Calculated properties

Crystal & Symmetry & Method & Result \\
\hline
hexagonal Al$_{3}$Zr$_{4}$C$_{6}$ & P6$_{3}$/mmc & r2SCAN meta-GGA & plasma frequency 3.17 eV; rms Fermi velocity 8.07 ×10⁵ m/s; resistivity times mean free path 39.4 ×10⁻¹⁶ Ω m²; lowest plasma frequency 0.45 eV; highest plasma frequency 3.87 eV; resistivity times mean free path along best axis 26.5 ×10⁻¹⁶ Ω m² \\
monoclinic SnAl$_{2}$V$_{6}$ & C2/m & r2SCAN meta-GGA & largest spin moment within a sphere 1.17 μB \\
Y2Ni4InGe3 & P-4m2 & r2SCAN meta-GGA & interband ε2 (0.5 eV) 64; interband ε2 (0.75 eV) 33; interband ε2 (1 eV) 20; interband ε2 (1.25 eV) 15; interband ε2 (1.5 eV) 12; interband ε2 (2 eV) 13 \\
Ba6Zn2In & Immm & r2SCAN meta-GGA & electrons outside the atoms per formula unit 0.40 \\